{"compound": "Al3NiY(001)", "space_group": "Pnma, No. 62", "system": "15.8 Å thick layer", "method": "HSEsol", "calculated energy band gap [eV]": 0.00}
{"compound": "MgB(11-20)", "space_group": "R-3m, No. 166", "system": "4.7 Å thick layer", "method": "HSE06", "calculated energy band gap [eV]": 0.00}
{"compound": "Al4Ni3Ru2Ti(110)", "space_group": "P4mm, No. 99", "system": "6.3 Å thick layer", "method": "HSE12s", "calculated energy band gap [eV]": 0.00}
{"compound": "Ac4Mg4Ge4IBr3", "space_group": "Pm, No. 6", "method": "B3PW91", "calculated energy band gap [eV]": 1.81}
{"compound": "YbHBr", "space_group": "P4/nmm, No. 129", "method": "r2SCAN", "remark": "doubtful: two programs disagree under PBEsol", "calculated energy band gap [eV]": 0.82}
{"compound": "CuCaAsF", "space_group": "P4/nmm, No. 129", "method": "HSE06", "calculated energy band gap [eV]": 0.00}
{"compound": "CoIr2Ru(100)", "space_group": "I4/mmm, No. 139", "system": "5.6 Å thick layer", "method": "PBEsol+DMFT", "calculated energy band gap [eV]": 0.00}
{"compound": "SnSrS2(010)", "space_group": "P21/m, No. 11", "system": "10.4 Å thick layer", "method": "HSE12s", "calculated energy band gap [eV]": 0.94}
{"compound": "AuNi7PdAgSr2", "space_group": "P-6m2, No. 187", "method": "BEEF-vdW", "calculated energy band gap [eV]": 0.00}
{"compound": "Sc2SiSe", "space_group": "Cmcm, No. 63", "method": "HSE06", "calculated energy band gap [eV]": 0.00}
{"compound": "Ni3Rh2", "system": "thin (0001)-oriented layer, slab thickness ca. 10 Å, Miller indices {111} in the underlying cubic lattice, Cu substitution at the outermost Ni positions", "method": "HISS", "calculated energy band gap [eV]": 0.00}
{"compound": "Ni2PtSi3(11-20)", "space_group": "R3m, No. 160", "system": "3.7 Å thick layer", "method": "HSE12", "calculated energy band gap [eV]": 0.00}